crystal & system & functional & remark & nuclear quadrupole coupling constant C_Q of ⁷¹Ga [MHz] \\
\hline
amorphous InGaZnO$_4$ quenched at 270 K/ps & Ga atom (bonded to 4 O; 3.62 Å from the defect) at an O vacancy holding one H (charge -1; as H on metal; the missing O was bonded to 2 In, 1 Ga and 1 Zn; nearest metals In at 1.9 Å, Ga at 1.9 Å, Zn at 2.0 Å, In at 2.7 Å and Ga at 3.6 Å) & HSE06 on r2SCAN geometries & such values missed their lab check; a learned potential made the glass; it may ionize in a larger cell; metals trap two of the electrons, and in HSE06 such forms are almost never as stable as charge +1 & 25.0 \\